DFT results

GaAl4As3Sb2 in #119, Ge-for-Al substitution (GeAl) (site 1 of 2), 1 in every 20 substituted by r2SCAN+D3(BJ) (remark: doubtful: it includes the strain energy of another functional's geometry) → substitution energy 1.63 eV
Ca5Ir3O12 in #189, Cl-for-O substitution (ClO) (4-fold site), 1 in every 24 substituted by PBEsol → substitution energy 1.53 eV
Pb2SeTe in Pmm2, S substituting for Se, 1 in 8 by r2SCAN → substitution energy 0.13 eV
VSe in #194, P-for-vanadium substitution (P_V), 1 in every 18 substituted by PBEsol (remark: not the ground state) → substitution energy 2.15 eV
Pd9Al2Bi in P4/mmm, Ni substituting for Pd (site 1 of 4), 1 in 36 by r2SCAN → substitution energy 0.74 eV
Pt2SnSi2 in #194, Al-for-Sn substitution (AlSn), 1 in every 8 substituted by MACE-MPA-0 (machine-learned potential) → substitution energy -0.51 eV
TaGeTe4, Bi-for-Ge substitution (BiGe) in a sheet, 1 in every 6 substituted by PBEsol → substitution energy 0.56 eV
SrY2O4 in Fd-3m, Ca substituting for Y, 1 in 8 by LDA (remark: doubtful: it includes the strain energy of another functional's geometry) → substitution energy 4.05 eV